DFT results

crystal; symmetry; system; theory; remark; result
Co₂AgAu; P6̄m2; +0.75% strain applied along the [11̄00] axis; MACE-MPA-0 (machine-learned potential); -; volume per atom 14.9 A^3/atom
alpha-Sr₃P₂O₈; -; ε_biax = +1.6% in the (0001) plane, all other strains zero; DFT (LDA); -; computed lowest direct bandgap 5.698 eV
CaSc₂SnO₆; R3̄; -; SevenNet-l3i5 (machine-learned potential); -; lowest optical phonon frequency at Γ (imaginary shown as negative) 142.4 cm^-1
β-quartz SiO₂; -; -; DFT-PBE; doubtful; harmonic mean of the directional hole effective masses 3.026 m_0